Calculated properties

| Formula | Space group | System | experiment | Functional | Remark | Result |
|---|---|---|---|---|---|---|
| Zr5PtFe4 | P4/mmm, #123 | AFM, alternating (110) planes | - | PBEsol | - | crystal density 9.178 g cm⁻³; mean NN distance 2.724 angstrom |
| Ca2FeNi3P4 | P-4m2, #115 | - | - | PBEsol | not the ground state | crystal density 5.182 g cm⁻³; mean NN distance 2.407 angstrom; unit-cell parameter a 3.891 angstrom; c-axis lattice parameter 9.230 angstrom; mean distance between the iron site and the 4 closest atoms 2.283 angstrom |
| Rh4GaGe3 | R3, #146 | - | - | PBEsol | - | crystal density 10.32 g cm⁻³; mean NN distance 2.483 angstrom; unit-cell parameter a 6.802 angstrom; c-axis lattice parameter 8.427 angstrom; mean distance between the rhodium site and the 13 closest atoms 2.762 angstrom |
| FeNbO3 | R-3c, #167 | - | - | r2SCAN | - | crystal density 5.731 g cm⁻³; mean NN distance 1.969 angstrom; unit-cell parameter a 5.235 angstrom; c-axis lattice parameter 14.41 angstrom; mean distance between the iron site and the 3 closest atoms 1.950 angstrom |
| Y4AlP5 | I4/m, #87 | - | - | r2SCAN | - | crystal density 4.101 g cm⁻³; mean NN distance 2.693 angstrom; unit-cell parameter a 8.788 angstrom; c-axis lattice parameter 5.636 angstrom; mean distance between the phosphorus site and the 6 closest atoms 2.795 angstrom |
| TiNiFe2Ir2Al2 | P-4m2 | - | - | PBEsol | not the ground state | crystal density 10.82 g cm⁻³; mean NN distance 2.519 angstrom; unit-cell parameter a 4.178 angstrom; c-axis lattice parameter 5.772 angstrom; mean distance between the nickel site and the 8 closest atoms 2.514 angstrom |
| K2TaBr6 | Fm-3m, #225 | - | - | r2SCAN | - | crystal density 4.261 g cm⁻³; mean NN distance 2.815 angstrom; unit-cell parameter a 10.48 angstrom; mean distance between the potassium site and the 12 closest atoms 3.706 angstrom |
| Mg2Pb4I11Br | Pm, #6 | - | - | rVV10 | - | crystal density 5.527 g cm⁻³; mean NN distance 3.139 angstrom; unit-cell parameter a 7.621 angstrom; unit-cell parameter b 4.425 angstrom; c-axis lattice parameter 21.10 angstrom; lattice parameter β (conventional cell) 96.59 degrees |
| MnPt2Sb | Fm-3m | - | - | PBEsol | - | crystal density 14.27 g cm⁻³; mean NN distance 2.777 angstrom; unit-cell parameter a 6.413 angstrom; mean distance between the platinum site and the 8 closest atoms 2.777 angstrom |
| C12H4At4Se2S4 | P-1, #2 | - | - | r2SCAN+rVV10 | - | crystal density 4.456 g cm⁻³; mean NN distance 1.512 angstrom; unit-cell parameter a 7.459 angstrom; unit-cell parameter b 8.521 angstrom; c-axis lattice parameter 8.998 angstrom; average distance from the At site to the atoms in its nearest-neighbour shell 2.216 angstrom |
| Nb5W | Cmmm, #65 | - | - | r2SCAN | - | crystal density 10.21 g cm⁻³; mean NN distance 2.811 angstrom; unit-cell parameter a 4.646 angstrom; unit-cell parameter b 13.90 angstrom; c-axis lattice parameter 3.266 angstrom; mean distance between the tungsten site and the 8 closest atoms 2.815 angstrom |
| Hg2SSe | R3m | R3m order with 38% unlike pairs | - | r2SCAN | - | crystal density 7.623 g cm⁻³; mean NN distance 2.602 angstrom; unit-cell parameter a 4.286 angstrom; c-axis lattice parameter 84.16 angstrom |
| Ca3W2O7 | I4/mmm, #139 | - | - | r2SCAN | - | crystal density 6.545 g cm⁻³; mean NN distance 2.077 angstrom; unit-cell parameter a 3.933 angstrom; c-axis lattice parameter 19.68 angstrom; mean distance between the tungsten site and the 6 closest atoms 1.972 angstrom |
| Rb2CoF6 | Fm-3m, #225 | uniaxial strain ε = -1.2% along [001] | - | r2SCAN | - | crystal density 3.755 g cm⁻³; mean NN distance 2.106 angstrom; minimum distance from Rb to its nearest neighbors 3.001 angstrom; longest Rb–neighbour distance in the first coordination sphere 3.022 angstrom; mean ε_trans 0.403 % |
| In4GeO4 | Cmc2_1, #36 | - | - | HSE06 | - | crystal density 4.936 g cm⁻³; mean NN distance 2.139 angstrom; unit-cell parameter a 7.062 angstrom; unit-cell parameter b 10.11 angstrom; c-axis lattice parameter 11.23 angstrom; mean distance between the indium site and the 3 closest atoms 2.110 angstrom |
| ZnSe | P-3m1, #164 | - | ZnSe (F-43m): density = 5.27 g/cm³ (Irtran 4) | rev-vdW-DF2 | - | crystal density 5.095 g cm⁻³; mean NN distance 2.463 angstrom; unit-cell parameter a 4.055 angstrom; c-axis lattice parameter 6.608 angstrom; mean distance between the zinc site and the 4 closest atoms 2.513 angstrom |